formula  space group  case  method  remark  result
intermetallic Ba2Ag2In  Immm, orthorhombic  -  PBEsol  without LO-TO splitting  highest optical phonon frequency at Γ 120 cm^-1
antiperovskite PbCa3O  -  -  SG4  -  highest zone-center phonon frequency of the computed cell 333.8 cm^-1
strontium tin sulfide (SrSnS3)  R-3c, rhombohedral  using the BaSnS3 cell parameters  PBEsol  without LO-TO splitting  highest optical phonon frequency at Γ 311 cm^-1
BiSeO  I4/mmm, tetragonal  -  HSE06  -  E_f -0.7 eV per atom
AlGaB2P4  Pm, monoclinic  -0.8% biaxial strain parallel to (100)  PBE0  -  calculated VBM–CBM gap 1.8 eV
YLaCN2O2  P3m1, trigonal  -  PBEsol  -  C33 205.2 GPa; C44 10.77 GPa; ν (Hill average) 0.399; longitudinal sound speed in the polycrystalline material 5.612 km s⁻¹; v_t (polycrystal) 2.305 km s⁻¹; θ_D^el 315.1 K
hexagonal ZrO  P-62m  -  HSE06  without LO-TO splitting  highest optical phonon frequency at Γ 536 cm^-1
barium magnesium antimonide (Ba2MgSb2)  Cmc2_1, orthorhombic  -  PBEsol  doubtful  direction-averaged optical dielectric constant 10.47; orientation-averaged phonon thermal conductivity at 300 K 1.589 W/m-K; κ_l,avg (300 K, no isotope scattering) 1.598 W/m-K; static refractive index n(0) averaged over directions 3.236
Ga4NAs3  Amm2, orthorhombic  using the Al4NAs3 cell parameters  HSE03  -  calculated VBM–CBM gap 0.0 eV
magnesium lead selenide (MgPbSe2)  P-3m1, trigonal  -  optB88-vdW  -  C13 31.46 GPa; C33 108.3 GPa; C44 31.37 GPa; ν (Hill average) 0.281; longitudinal sound speed in the polycrystalline material 3.763 km s⁻¹; v_t (polycrystal) 2.077 km s⁻¹
Cu2MgGeTe4  I-4  -  PET-MAD-S 1.6 (machine-learned potential)  -  mean atomic volume 28 Å^3/atom
intermetallic Zr4Au  I4/mmm, tetragonal  -  HSE06  without LO-TO splitting  highest optical phonon frequency at Γ 190 cm^-1
Ba4ZnIn  P4/mmm  -  r2SCAN  doubtful  near-Fermi-level density of states (DOS, window half-width ≈ 0.2 eV) 0.715 states/eV per atom
Sr2ThLi2S5  C2/m  -  SG4  -  Voigt–Reuss–Hill shear modulus 28.85 GPa; VRH-averaged elastic modulus E 72.77 GPa; ν (Hill average) 0.261; longitudinal sound speed in the polycrystalline material 4.552 km s⁻¹; v_t (polycrystal) 2.588 km s⁻¹
scandium cobalt boride (ScCo3B2)  P6/mmm, hexagonal  -  HSE06  without LO-TO splitting  highest optical phonon frequency at Γ 658 cm^-1
intermetallic Pt2CuAl  P4/mmm, tetragonal  -  TM  -  mean atomic volume 14 Å^3/atom
Nb4N3  Cmmm  -  PBEsol  -  θ_D^el 590.4 K
barium copper oxide (Ba2Cu2O3)  C2/m, monoclinic  -  rev-vdW-DF2  doubtful  orientationally averaged effective hole mass (harmonic average) 3.908 m_0
cadmium tantalum boride (CdTa3B8)  P6/mmm, hexagonal  -  HISS+SOC  doubtful: the cell isn't fully relaxed  near-Fermi-level density of states (DOS, window half-width ≈ 0.4 eV) 0.217 states/eV per atom
GaInSTe  Pm, monoclinic  -  PBEsol  -  mean atomic volume 26 Å^3/atom
Sn6STe5  P-3m1, trigonal  at a pressure of 4 GPa  r2SCAN  -  unit-cell parameter a 4.329 Å; unit-cell parameter c 21.19 Å; density 6.673 g cm⁻³; average nearest-neighbor distance 3.045 Å; minimum distance from Te to its nearest neighbors 3.096 Å; distance from tellurium to the furthest atom in its first coordination sphere 3.100 Å
Al2Ga3BAs6  P3m1, trigonal  -  evGW0@r2SCAN  -  calculated VBM–CBM gap 0.8 eV
Li3HF2  Immm, orthorhombic  -  HSE06+BSE  -  ground-state direct-exciton binding energy 1.729 eV; lowest bright exciton energy 5.634 eV; refractive index n at 589 nm with electron-hole interaction 1.688
copper zirconium telluride (Cu2ZrTe3)  C2/m, monoclinic  at a pressure of 2 GPa  PBEsol  -  near-Fermi-level density of states (DOS, window half-width ≈ 0.4 eV) 0.168 states/eV per atom
intermetallic Ba2LaPt3Sn3  R32, rhombohedral  -  HSE06  -  calculated VBM–CBM gap 0.0 eV
K3HCl2  P-3m1, trigonal  uniaxial strain ∥ [11-20]: +1.5%, transverse dimensions constant  PBEsol  without LO-TO splitting  highest optical phonon frequency at Γ 602 cm^-1
sodium gold bromide (Na3Au2Br)  P4/mmm, tetragonal  -  PBEsol  without LO-TO splitting  highest optical phonon frequency at Γ 200 cm^-1
Ti3Co2Ir3  P-62m  -1.2% uniaxial strain along [0001]  r2SCAN  -  mean atomic volume 14 Å^3/atom
Mg2Cd4Se5Te  P3m1, trigonal  at a pressure of 0.5 GPa  PBEsol  -  wavenumber of the lowest-lying optical phonon at the Brillouin zone centre (negative if imaginary) 20.06 cm^-1
A15 V3Sn  Pm-3n  -1.5% uniaxial strain along [110], other dimensions held  r2SCAN  without LO-TO splitting  highest optical phonon frequency at Γ 275 cm^-1
Ga2Al2Te3SSe2  P1  -  PBEsol  -  E_f -0.5 eV per atom
intermetallic TaAl2  P4/mmm, tetragonal  -  TPSS  -  calculated VBM–CBM gap 0.0 eV